Relaxed structures from a DFT study of Ni(CH2CHCH2)2 adsorbed on Al/Ni-terminated NiAl(110) precovered with 2.1 CH3CH(CH2)CH3 per nm²

They can include metastable forms and reference structures, such as a clean host or a free molecule. Learned potentials proposed many of the starting structures, and made any amorphous part.

A slab (Al32C14H28Ni33), relaxed in rev-vdW-DF2 with the first 32 atoms held:
107
Lattice="9.9787 0 0 -3.3262 9.408 0 0 0 25" pbc="T T F"
Ni 0 0 6
Al 2.495 0 6
Ni 4.989 0 6
Al 7.484 0 6
Al -0.832 2.352 6
Ni 1.663 2.352 6
Al 4.158 2.352 6
Ni 6.652 2.352 6
Ni -1.663 4.704 6
Al 0.832 4.704 6
Ni 3.326 4.704 6
Al 5.821 4.704 6
Al -2.495 7.056 6
Ni 0 7.056 6
Al 2.495 7.056 6
Ni 4.989 7.056 6
Al 0.832 1.176 8.037
Ni 3.326 1.176 8.037
Al 5.821 1.176 8.037
Ni 8.316 1.176 8.037
Ni 0 3.528 8.037
Al 2.495 3.528 8.037
Ni 4.989 3.528 8.037
Al 7.484 3.528 8.037
Al -0.832 5.88 8.037
Ni 1.663 5.88 8.037
Al 4.158 5.88 8.037
Ni 6.653 5.88 8.037
Ni -1.663 8.232 8.037
Al 0.832 8.232 8.037
Ni 3.326 8.232 8.037
Al 5.821 8.232 8.037
Al -0.823 2.361 9.989
Ni -1.644 4.749 10.028
Al 0.851 4.716 10.031
Al 5.861 4.706 10.02
Al 2.513 7.048 10.049
Al -2.484 7.064 10.049
Ni 6.634 9.377 10.025
Al 2.492 0.007 10.072
Al 4.153 2.316 10.059
Ni 6.636 2.287 10.056
Ni 1.682 2.358 10.055
Ni 3.329 4.661 10.073
Ni -0.006 7.051 10.056
Ni 5.025 7.06 10.082
Ni 1.687 9.401 10.12
Al 4.141 9.371 10.123
Ni 8.402 1.309 11.943
Ni 5.088 3.509 11.884
Ni 0.007 3.558 11.907
Al 7.512 3.538 12.035
Al 4.233 5.779 12.038
Ni 1.62 5.86 12.007
Ni 6.656 5.914 12.022
Ni -1.715 8.253 12.007
Al 0.808 1.162 12.059
Ni 3.365 1.168 12.059
Al 0.743 8.245 12.079
Al 2.457 3.497 12.203
Al -0.82 5.863 12.182
Ni 3.153 7.923 12.23
Al 5.709 8.35 12.172
Al 5.953 1.056 12.304
H 3.547 1.51 13.824
H 6.835 6.211 13.831
C -2.042 6.48 13.823
C 3.021 6.5 13.813
Ni 4.231 9.399 13.934
C 3.024 2.517 13.951
H 2.004 6.085 13.999
H 3.708 5.659 14.075
H -2.053 7.563 14.084
H 6.02 2.46 14.278
H 3.839 3.122 14.39
H 1.028 1.891 14.495
H 8.734 2.305 14.552
H -0.849 4.819 14.628
C 6.067 1.438 14.687
C 3.333 7.635 14.721
H 5.414 7.122 14.856
C 1.933 2.272 15.011
H 1.198 4.312 14.971
C -1.409 5.692 15.016
H 5.1 1.087 15.054
H 0.309 7.038 15.092
C 8.506 1.462 15.204
C 4.643 7.817 15.194
H 2.485 8.062 15.269
H 6.774 4.509 15.406
H 2.61 0.262 15.518
C 7.186 1.128 15.531
C 1.551 3.574 15.706
H 9.316 1.116 15.849
C -0.433 6.591 15.774
C 2.365 1.209 16.025
C 7.486 5.149 15.952
H 2.422 4.002 16.232
H 4.837 8.252 16.175
H -0.977 7.418 16.259
H 6.994 0.515 16.418
H 0.75 3.414 16.446
H 6.92 5.975 16.414
H 3.256 1.542 16.583
H 0.106 6.032 16.554
H 1.568 1.006 16.76
H 7.93 4.542 16.758

A slab (Al32C14H28Ni33), relaxed in rev-vdW-DF2 with the first 32 atoms held:
107
Lattice="9.9787 0 0 -3.3262 9.408 0 0 0 25" pbc="T T F"
Ni 0 0 6
Al 2.495 0 6
Ni 4.989 0 6
Al 7.484 0 6
Al -0.832 2.352 6
Ni 1.663 2.352 6
Al 4.158 2.352 6
Ni 6.652 2.352 6
Ni -1.663 4.704 6
Al 0.832 4.704 6
Ni 3.326 4.704 6
Al 5.821 4.704 6
Al -2.495 7.056 6
Ni 0 7.056 6
Al 2.495 7.056 6
Ni 4.989 7.056 6
Al 0.832 1.176 8.037
Ni 3.326 1.176 8.037
Al 5.821 1.176 8.037
Ni 8.316 1.176 8.037
Ni 0 3.528 8.037
Al 2.495 3.528 8.037
Ni 4.989 3.528 8.037
Al 7.484 3.528 8.037
Al -0.832 5.88 8.037
Ni 1.663 5.88 8.037
Al 4.158 5.88 8.037
Ni 6.653 5.88 8.037
Ni -1.663 8.232 8.037
Al 0.832 8.232 8.037
Ni 3.326 8.232 8.037
Al 5.821 8.232 8.037
Al -0.795 2.361 10.037
Ni 1.694 2.384 10.049
Al 5.832 4.678 10.034
Al -2.487 7.041 10.039
Ni -0.003 7.019 10.004
Al 2.511 7.064 10.045
Al -0.829 9.401 9.997
Ni 6.637 9.355 10.037
Ni 5.004 0.004 10.058
Ni 6.677 2.325 10.119
Al 4.191 2.364 10.068
Ni -1.641 4.687 10.117
Al 0.844 4.696 10.065
Ni 3.324 4.678 10.088
Ni 5.003 7.079 10.064
Al 4.151 9.391 10.056
Ni 3.315 1.149 11.906
Ni 8.414 1.15 11.892
Ni 6.619 5.882 11.918
Ni -1.632 8.266 11.936
Al 0.861 1.142 12.038
Ni 0.017 3.52 12.035
Ni 1.674 5.937 11.95
Ni 3.368 8.212 12.038
Ni 5.021 3.535 12.055
Al 4.153 5.901 12.067
Al 0.789 8.2 12.054
Al 5.774 1.126 12.202
Al 2.548 3.494 12.234
Al 7.541 3.473 12.187
Al -0.868 5.944 12.194
Al 5.919 8.16 12.395
H 0.257 3.733 13.834
H 3.556 8.538 13.79
C 6.322 0.113 13.941
H 5.267 3.7 13.897
C 6.396 3.804 13.923
C 1.372 3.941 13.911
Ni -2.409 6.878 13.931
H 1.399 5.015 14.183
H 9.299 0 14.413
H 7.118 0.719 14.414
H 0.994 8.852 14.429
H 6.707 2.915 14.501
H -1.306 9.234 14.595
H 2.39 2.192 14.74
C 6.727 5.048 14.704
C 6.022 8.347 14.713
H -1.159 4.607 14.805
C 1.899 9.193 14.975
H 4.505 1.829 15.091
C 1.873 3.094 15.118
H 5.06 7.979 15.08
C 8.032 5.277 15.153
C -1.514 8.372 15.23
H 3.699 4.285 15.31
H 5.892 5.497 15.261
H 2.571 7.147 15.329
H -0.026 2.051 15.412
C -2.824 7.994 15.535
C 4.834 1.027 15.766
C 2.869 3.918 15.935
H -0.696 8.03 15.866
C 2.323 8.053 15.905
C 0.715 2.618 16
H -1.742 5.741 16.119
H 5.693 1.402 16.349
H 2.365 4.798 16.369
H 6.968 7.354 16.404
H 4.014 0.812 16.47
H 0.197 3.474 16.463
H 3.209 8.342 16.496
H 1.52 7.795 16.615
H 1.078 1.959 16.805
H 3.299 3.329 16.76

A slab (Al32C14H28Ni33), relaxed in rev-vdW-DF2 with the first 32 atoms held:
107
Lattice="9.9787 0 0 -3.3262 9.408 0 0 0 25" pbc="T T F"
Ni 0 0 6
Al 2.495 0 6
Ni 4.989 0 6
Al 7.484 0 6
Al -0.832 2.352 6
Ni 1.663 2.352 6
Al 4.158 2.352 6
Ni 6.652 2.352 6
Ni -1.663 4.704 6
Al 0.832 4.704 6
Ni 3.326 4.704 6
Al 5.821 4.704 6
Al -2.495 7.056 6
Ni 0 7.056 6
Al 2.495 7.056 6
Ni 4.989 7.056 6
Al 0.832 1.176 8.037
Ni 3.326 1.176 8.037
Al 5.821 1.176 8.037
Ni 8.316 1.176 8.037
Ni 0 3.528 8.037
Al 2.495 3.528 8.037
Ni 4.989 3.528 8.037
Al 7.484 3.528 8.037
Al -0.832 5.88 8.037
Ni 1.663 5.88 8.037
Al 4.158 5.88 8.037
Ni 6.653 5.88 8.037
Ni -1.663 8.232 8.037
Al 0.832 8.232 8.037
Ni 3.326 8.232 8.037
Al 5.821 8.232 8.037
Al 4.135 2.348 10.039
Ni 6.67 2.367 10.039
Al 0.843 4.71 10.013
Ni 0.001 7.085 10.025
Al 2.504 7.063 10.04
Al 4.154 9.405 10.008
Ni 0.011 0.036 10.071
Al 2.486 0.001 10.053
Ni 1.648 2.324 10.063
Al 9.13 2.347 10.122
Ni 3.365 4.721 10.059
Al 5.835 4.709 10.066
Ni 8.296 4.674 10.069
Al -2.486 7.045 10.066
Ni 4.975 7.022 10.069
Ni 1.642 9.396 10.073
Ni 5.005 3.486 11.944
Ni 1.688 5.907 11.946
Ni 3.293 1.191 12.023
Al 5.751 1.231 12.031
Ni 0.107 3.665 11.988
Ni 6.691 5.834 12.043
Ni 3.338 8.21 11.991
Al 5.885 8.173 11.996
Ni -1.668 8.261 12.024
Ni 8.103 0.934 12.114
Al 2.519 3.538 12.09
Al -0.813 5.896 12.059
Al 0.83 8.194 12.148
Al 0.688 1.285 12.191
Al 7.613 3.439 12.253
Al 4.137 5.875 12.259
C 6.992 0.293 13.785
H 2.99 0.759 13.849
C -0.29 9.039 13.771
Ni -0.779 2.258 13.926
H 6.325 5.626 13.938
H 3.483 8.594 13.911
H -1.365 8.75 13.932
C 5.208 5.468 14.005
H 6.013 0.751 14.07
H 5.112 4.394 14.269
H 6.4 9.004 14.369
H 0.937 4.228 14.514
H -1.654 4.825 14.517
C 7.969 0.813 14.788
H 2.593 6.07 14.768
H -0.105 6.46 14.83
H 1.528 8.325 14.803
H 4.727 7.386 14.886
C 9.297 0.408 14.962
C 8.204 3.865 15.022
C 0.474 8.549 15.046
C 0.645 3.357 15.101
C 4.724 6.326 15.197
H 7.218 3.711 15.466
H 7.499 1.347 15.623
H 1.464 2.799 15.561
C 3.301 5.949 15.606
C -0.148 7.264 15.582
H 4.252 1.171 15.731
C -0.649 3.273 15.651
H -1.207 7.427 15.846
H -0.193 0.566 15.927
H 3.258 4.894 15.927
C 3.796 0.242 16.112
H 6.703 6.483 16.117
H 2.762 0.478 16.416
C 5.673 6.209 16.394
H 2.952 6.571 16.447
H -0.818 2.607 16.505
H 0.38 6.907 16.479
H 5.693 5.176 16.778
H 1.028 9.336 17.009
H 5.353 6.87 17.216

A slab (Al32C14H28Ni33), relaxed in rev-vdW-DF2 with the first 32 atoms held:
107
Lattice="9.9787 0 0 -3.3262 9.408 0 0 0 25" pbc="T T F"
Ni 0 0 6
Al 2.495 0 6
Ni 4.989 0 6
Al 7.484 0 6
Al -0.832 2.352 6
Ni 1.663 2.352 6
Al 4.158 2.352 6
Ni 6.652 2.352 6
Ni -1.663 4.704 6
Al 0.832 4.704 6
Ni 3.326 4.704 6
Al 5.821 4.704 6
Al -2.495 7.056 6
Ni 0 7.056 6
Al 2.495 7.056 6
Ni 4.989 7.056 6
Al 0.832 1.176 8.037
Ni 3.326 1.176 8.037
Al 5.821 1.176 8.037
Ni 8.316 1.176 8.037
Ni 0 3.528 8.037
Al 2.495 3.528 8.037
Ni 4.989 3.528 8.037
Al 7.484 3.528 8.037
Al -0.832 5.88 8.037
Ni 1.663 5.88 8.037
Al 4.158 5.88 8.037
Ni 6.653 5.88 8.037
Ni -1.663 8.232 8.037
Al 0.832 8.232 8.037
Ni 3.326 8.232 8.037
Al 5.821 8.232 8.037
Al 2.502 0.025 10.006
Al -0.794 2.342 10.047
Al 4.176 2.368 10.035
Ni 6.656 2.351 10
Al 2.487 7.069 10.034
Ni 1.663 9.378 10.039
Al 4.17 9.406 9.991
Ni 1.69 2.416 10.065
Ni -1.647 4.687 10.091
Al 0.824 4.729 10.11
Ni 3.285 4.693 10.102
Al 5.823 4.696 10.053
Ni 5.018 7.039 10.056
Al 7.466 7.009 10.122
Ni -0.008 7.074 10.088
Ni 6.629 9.334 10.054
Ni 8.335 1.092 11.924
Ni 3.367 1.209 11.924
Ni -1.602 8.334 11.929
Ni 3.475 8.286 11.901
Al 0.848 1.153 12.009
Ni 4.929 3.511 12.023
Al 4.101 5.901 12.037
Ni 1.656 6.03 12.005
Al 5.838 1.142 12.073
Al 7.532 3.383 12.059
Ni -0.03 3.523 12.058
Ni 6.48 5.557 12.245
Al -0.962 5.956 12.161
Al 2.47 3.508 12.305
Al 0.816 8.312 12.28
Al 5.921 8.129 12.354
C 6.267 4.099 13.812
H 1.685 6.126 13.812
H 0.151 3.727 13.866
C 1.272 3.565 14.026
H 5.239 3.696 13.99
Ni -2.452 7.016 13.959
C 1.393 7.214 13.96
H 6.941 3.257 14.095
H 3.359 8.044 14.174
H 9.491 0.194 14.276
H 1.3 1.457 14.488
H 1.543 4.505 14.536
H 0.444 7.12 14.511
C 6.57 5.247 14.704
C 6.08 8.592 14.699
H -1.116 9.153 14.701
H 5.03 0.416 14.824
C 2.509 7.795 14.849
H 3.575 2.298 14.925
H -1.327 4.728 14.879
C 1.403 2.416 15.035
H 5.063 8.364 15.023
C 7.872 5.419 15.208
H 5.718 5.687 15.232
C -1.489 8.343 15.324
H 3.401 5.865 15.362
C 2.09 9.086 15.546
H -0.7 2.396 15.626
C -2.856 8.147 15.57
C 2.787 2.424 15.685
C 2.998 6.76 15.867
H -0.774 7.913 16.027
H 6.269 0.133 16.076
C 0.297 2.462 16.092
H 2.961 3.382 16.205
H -1.941 5.836 16.202
H 1.295 8.897 16.285
H 2.886 1.613 16.422
H 6.831 7.526 16.425
H 2.164 6.43 16.511
H 3.786 7.167 16.523
H 0.344 3.407 16.66
H 0.393 1.628 16.804

A slab (Al32C14H28Ni33), relaxed in rev-vdW-DF2 with the first 32 atoms held:
107
Lattice="9.9787 0 0 -3.3262 9.408 0 0 0 25" pbc="T T F"
Ni 0 0 6
Al 2.495 0 6
Ni 4.989 0 6
Al 7.484 0 6
Al -0.832 2.352 6
Ni 1.663 2.352 6
Al 4.158 2.352 6
Ni 6.652 2.352 6
Ni -1.663 4.704 6
Al 0.832 4.704 6
Ni 3.326 4.704 6
Al 5.821 4.704 6
Al -2.495 7.056 6
Ni 0 7.056 6
Al 2.495 7.056 6
Ni 4.989 7.056 6
Al 0.832 1.176 8.037
Ni 3.326 1.176 8.037
Al 5.821 1.176 8.037
Ni 8.316 1.176 8.037
Ni 0 3.528 8.037
Al 2.495 3.528 8.037
Ni 4.989 3.528 8.037
Al 7.484 3.528 8.037
Al -0.832 5.88 8.037
Ni 1.663 5.88 8.037
Al 4.158 5.88 8.037
Ni 6.653 5.88 8.037
Ni -1.663 8.232 8.037
Al 0.832 8.232 8.037
Ni 3.326 8.232 8.037
Al 5.821 8.232 8.037
Al -0.795 2.361 10.037
Ni 1.693 2.384 10.049
Al 5.832 4.678 10.034
Al -2.487 7.042 10.038
Ni -0.003 7.019 10.004
Al 2.51 7.064 10.046
Al -0.829 9.401 9.998
Ni 6.637 9.355 10.038
Ni 5.004 0.004 10.058
Ni 6.676 2.325 10.119
Al 4.191 2.364 10.068
Ni -1.642 4.687 10.117
Al 0.844 4.697 10.064
Ni 3.324 4.679 10.088
Ni 5.003 7.08 10.063
Al 4.15 9.391 10.056
Ni 3.314 1.15 11.906
Ni 8.413 1.151 11.892
Ni 6.618 5.883 11.917
Ni -1.633 8.267 11.936
Al 0.86 1.143 12.038
Ni 0.016 3.521 12.034
Ni 1.673 5.936 11.952
Ni 3.367 8.213 12.038
Ni 5.02 3.535 12.055
Al 4.153 5.901 12.066
Al 0.789 8.2 12.054
Al 5.774 1.126 12.202
Al 2.547 3.494 12.232
Al 7.54 3.474 12.187
Al -0.87 5.945 12.194
Al 5.918 8.16 12.395
H 0.255 3.737 13.833
H 3.555 8.539 13.79
C 6.32 0.114 13.941
H 5.266 3.7 13.896
C 6.395 3.804 13.924
C 1.371 3.947 13.907
Ni -2.41 6.878 13.931
H 1.395 5.021 14.18
H 9.296 0 14.413
H 7.115 0.72 14.416
H 0.992 8.85 14.426
H 6.705 2.915 14.503
H -1.308 9.235 14.596
H 2.395 2.2 14.734
C 6.726 5.047 14.705
C 6.019 8.347 14.713
H -1.16 4.608 14.807
C 1.896 9.193 14.974
H 4.5 1.828 15.088
C 1.876 3.101 15.114
H 5.058 7.978 15.08
C 8.03 5.278 15.154
C -1.517 8.373 15.23
H 3.697 4.3 15.302
H 5.89 5.496 15.261
H 2.57 7.147 15.329
H -0.019 2.052 15.408
C -2.826 7.994 15.535
C 4.827 1.027 15.764
C 2.871 3.927 15.93
H -0.698 8.03 15.866
C 2.32 8.054 15.905
C 0.721 2.621 15.996
H -1.744 5.742 16.12
H 5.685 1.402 16.348
H 2.365 4.803 16.368
H 6.966 7.353 16.404
H 4.006 0.81 16.465
H 0.2 3.475 16.46
H 3.204 8.343 16.498
H 1.516 7.795 16.614
H 1.086 1.962 16.8
H 3.306 3.338 16.752

A slab (Al32C14H28Ni33), relaxed in rev-vdW-DF2 with the first 32 atoms held:
107
Lattice="9.9787 0 0 -3.3262 9.408 0 0 0 25" pbc="T T F"
Ni 0 0 6
Al 2.495 0 6
Ni 4.989 0 6
Al 7.484 0 6
Al -0.832 2.352 6
Ni 1.663 2.352 6
Al 4.158 2.352 6
Ni 6.652 2.352 6
Ni -1.663 4.704 6
Al 0.832 4.704 6
Ni 3.326 4.704 6
Al 5.821 4.704 6
Al -2.495 7.056 6
Ni 0 7.056 6
Al 2.495 7.056 6
Ni 4.989 7.056 6
Al 0.832 1.176 8.037
Ni 3.326 1.176 8.037
Al 5.821 1.176 8.037
Ni 8.316 1.176 8.037
Ni 0 3.528 8.037
Al 2.495 3.528 8.037
Ni 4.989 3.528 8.037
Al 7.484 3.528 8.037
Al -0.832 5.88 8.037
Ni 1.663 5.88 8.037
Al 4.158 5.88 8.037
Ni 6.653 5.88 8.037
Ni -1.663 8.232 8.037
Al 0.832 8.232 8.037
Ni 3.326 8.232 8.037
Al 5.821 8.232 8.037
Ni 0.009 0.001 10.027
Al 2.528 0.007 10.026
Ni 1.677 2.339 10.018
Al 4.161 2.341 10.049
Ni 6.652 2.318 10.005
Al -0.822 2.352 10.024
Al 0.839 4.698 10.05
Ni 3.325 4.694 10.018
Ni -1.641 4.716 10.091
Al 5.84 4.694 10.07
Al -2.472 7.032 10.084
Ni 0 7.04 10.081
Ni 5.022 7.035 10.06
Al 2.527 7.063 10.108
Ni 1.708 9.377 10.057
Al 4.171 9.378 10.055
Ni 8.349 1.207 11.937
Ni 0.011 3.498 11.949
Ni -1.613 8.329 11.932
Ni 3.336 1.165 11.986
Ni 4.978 3.499 11.982
Ni 1.646 5.829 11.983
Al 5.798 1.194 12.116
Al 7.474 3.466 12.088
Al 4.142 5.841 12.099
Ni 6.638 5.844 12.062
Al 0.873 8.217 12.147
Al 5.862 8.221 12.08
Al 0.848 1.194 12.153
Al 2.497 3.505 12.16
Ni 3.444 8.32 12.158
Al -0.817 5.843 12.312
H 6.843 6.127 13.893
C -2.018 5.944 14.025
C 4.418 8.626 13.992
H 8.029 0.284 14.105
H 5.376 8.084 14.221
H 2.522 6.454 14.496
H -1.7 6.901 14.477
H 7.781 3.855 14.596
H 0.222 4.387 14.738
H -1.729 9.225 14.691
H 4.882 2.219 14.872
H 2.547 8.871 15.04
C 8.084 4.817 15.069
H 2.693 3.665 15.225
C 3.482 8.3 15.185
C 3.137 6.822 15.334
H 4.051 6.203 15.379
H 0.388 8.276 15.478
C -0.459 4.655 15.564
C -1.489 9.314 15.762
H 6.081 5.116 15.889
C 4.866 2.102 15.964
H -0.095 5.598 16.009
H 0.231 1.318 16.082
Ni 2.981 1.433 16.211
C 7.125 5.073 16.236
C -0.231 8.829 16.19
C 2.834 3.436 16.288
H -0.391 3.867 16.33
H 2.577 6.644 16.266
H 7.743 0.459 16.407
H 5.738 1.616 16.402
C 1.092 0.823 16.537
C 4.149 8.801 16.477
H 7.367 6.031 16.726
H 5.076 8.238 16.678
C 4.084 2.971 16.758
H 2.162 3.959 16.97
H 7.193 4.273 16.991
H -0.036 8.613 17.247
H 3.476 8.671 17.34
H 1.072 0.753 17.631
H 4.302 3.044 17.831

A slab (Al32C14H28Ni33), relaxed in rev-vdW-DF2 with the first 32 atoms held:
107
Lattice="9.9787 0 0 -3.3262 9.408 0 0 0 30" pbc="T T F"
Ni 0 0 6
Al 2.495 0 6
Ni 4.989 0 6
Al 7.484 0 6
Al -0.832 2.352 6
Ni 1.663 2.352 6
Al 4.158 2.352 6
Ni 6.652 2.352 6
Ni -1.663 4.704 6
Al 0.832 4.704 6
Ni 3.326 4.704 6
Al 5.821 4.704 6
Al -2.495 7.056 6
Ni 0 7.056 6
Al 2.495 7.056 6
Ni 4.989 7.056 6
Al 0.832 1.176 8.037
Ni 3.326 1.176 8.037
Al 5.821 1.176 8.037
Ni 8.316 1.176 8.037
Ni 0 3.528 8.037
Al 2.495 3.528 8.037
Ni 4.989 3.528 8.037
Al 7.484 3.528 8.037
Al -0.832 5.88 8.037
Ni 1.663 5.88 8.037
Al 4.158 5.88 8.037
Ni 6.653 5.88 8.037
Ni -1.663 8.232 8.037
Al 0.832 8.232 8.037
Ni 3.326 8.232 8.037
Al 5.821 8.232 8.037
Al 7.5 0.001 10.046
Ni -1.646 4.682 10.031
Al 5.846 4.715 10.02
Al -2.484 7.039 10.042
Ni -0.003 7.026 9.992
Al 2.512 7.059 10.008
Ni 5.01 7.052 10.011
Ni 6.653 9.379 10.005
Ni 5.021 0.016 10.078
Al -0.807 2.343 10.068
Al 4.172 2.336 10.097
Ni 6.652 2.339 10.074
Ni 1.708 2.357 10.14
Al 0.843 4.671 10.085
Ni 3.325 4.685 10.072
Al -0.816 9.401 10.063
Ni 5.059 3.63 11.927
Ni 1.719 5.956 11.918
Ni 3.354 8.217 11.933
Ni 3.336 1.112 12.039
Ni 8.319 1.139 11.982
Ni -0.005 3.469 12.042
Ni 6.683 5.869 11.974
Ni -1.664 8.171 11.971
Al 0.825 1.08 12.094
Al -0.816 5.864 12.121
Al 4.2 5.908 12.131
Al 0.826 8.172 12.064
Al 7.514 3.513 12.162
Al 5.832 8.209 12.176
Al 5.851 1.151 12.303
Al 2.536 3.542 12.282
H 3.519 1.359 13.867
C 4.642 1.236 14.006
H 0.477 3.523 13.997
C 1.596 3.616 14.123
H 1.814 5.759 14.333
H 4.905 2.203 14.476
H 1.463 8.523 14.465
H 1.857 2.694 14.678
H 7.014 0.108 14.945
H 4.037 4.704 14.856
C 4.83 0.083 15.015
C 1.855 4.862 14.992
C 3.247 4.813 15.62
H -0.222 5.146 15.608
H -0.61 9.362 15.556
C 6.201 0.154 15.687
C 3.698 0.061 16.047
C 0.775 5.036 16.064
H 6.306 1.099 16.246
H 3.459 5.729 16.195
H 3.331 3.953 16.306
H 3.011 8.731 16.396
H 3.689 0.996 16.632
H 0.745 4.159 16.733
H 0.966 5.927 16.684
H 0.491 8.628 16.749
H 2.689 7.029 18.823
H -0.395 5.398 19.213
H 1.268 9.02 19.214
C 2.47 7.336 19.847
H 0.911 4.323 19.952
C 0.194 5.132 20.098
C 1.714 8.509 20.075
H 3.171 6.969 20.604
Ni 0.715 6.962 20.759
H -1.743 6.966 20.914
C -0.294 5.404 21.396
C 1.218 8.807 21.367
H 3.819 0.204 21.487
C -1.037 6.58 21.656
H 0.151 4.87 22.244
H 1.813 8.579 22.257
H -1.25 6.86 22.688

A slab (Al32C8H18Ni32), relaxed in rev-vdW-DF2 with the first 32 atoms held:
90
Lattice="9.9787 0 0 -3.3262 9.408 0 0 0 25" pbc="T T F"
Ni 0 0 6
Al 2.495 0 6
Ni 4.989 0 6
Al 7.484 0 6
Al -0.832 2.352 6
Ni 1.663 2.352 6
Al 4.158 2.352 6
Ni 6.652 2.352 6
Ni -1.663 4.704 6
Al 0.832 4.704 6
Ni 3.326 4.704 6
Al 5.821 4.704 6
Al -2.495 7.056 6
Ni 0 7.056 6
Al 2.495 7.056 6
Ni 4.989 7.056 6
Al 0.832 1.176 8.037
Ni 3.326 1.176 8.037
Al 5.821 1.176 8.037
Ni 8.316 1.176 8.037
Ni 0 3.528 8.037
Al 2.495 3.528 8.037
Ni 4.989 3.528 8.037
Al 7.484 3.528 8.037
Al -0.832 5.88 8.037
Ni 1.663 5.88 8.037
Al 4.158 5.88 8.037
Ni 6.653 5.88 8.037
Ni -1.663 8.232 8.037
Al 0.832 8.232 8.037
Ni 3.326 8.232 8.037
Al 5.821 8.232 8.037
Ni 4.968 0.014 10.038
Al 7.467 0 10.035
Al 9.14 2.337 10.026
Ni 6.644 2.353 10.005
Ni -1.652 4.716 10.048
Al 0.844 4.704 10.047
Al 2.5 7.064 10.036
Ni 5.007 7.051 10.031
Ni 6.653 9.375 10.016
Al 2.489 0.002 10.111
Ni 1.667 2.367 10.08
Al 4.139 2.351 10.093
Ni 3.331 4.691 10.074
Al 5.844 4.728 10.057
Ni -0.01 7.05 10.052
Al -2.485 7.051 10.059
Ni -0.021 3.514 11.932
Ni 5.068 3.592 11.944
Ni 8.298 1.185 11.962
Ni 1.669 5.899 11.962
Ni 3.295 8.233 11.974
Al 0.771 1.147 12.084
Ni 3.304 1.171 12.098
Al 5.843 1.18 12.102
Al 7.492 3.5 12.121
Al 4.152 5.908 12.142
Ni 6.661 5.911 12.061
Ni -1.704 8.2 12.064
Al 0.839 8.241 12.124
Al 5.736 8.278 12.083
Al -0.793 5.848 12.159
Al 2.472 3.56 12.253
C -1.976 6.637 13.795
H 3.402 1.489 13.945
C 3.087 2.579 13.993
H 6.939 6.332 13.978
H -1.994 7.735 14.013
H 4.009 3.071 14.352
H -0.296 5.318 14.441
H 0.983 2.624 14.573
C -1.096 5.942 14.897
H 1.983 4.875 15.04
C 1.976 2.688 15.068
H 7.536 4.234 15.104
H 0.228 7.662 15.137
H 1.951 0.567 15.567
C 8.022 4.997 15.734
C 2.058 4.046 15.764
C -0.398 6.995 15.754
C 2.061 1.538 16.075
H 3.021 4.149 16.293
H 7.23 5.558 16.258
H -1.139 7.615 16.283
H 1.252 4.16 16.505
H -1.347 4.474 16.487
H 0.255 6.522 16.504
H 3.035 1.542 16.591
H 1.268 1.615 16.836
